Simulation summary

SrIrRhO6 in P-31m was studied in HSE06 (remark: doubtful: the run may have ended in a false, metastable or unconverged electronic or spin state), where its calculated energy band gap equals 0.00 eV.

Within PBEsol, Zr2Te in Cmcm is found to have a calculated energy band gap of 0.00 eV.

C11H17NO3 in P1 was studied in PBEsol+D3(BJ), where its calculated energy band gap equals 4.23 eV.

Ga2InSc2N5 in I4mm was studied in r2SCAN+rVV10, where its calculated energy band gap equals 0.73 eV.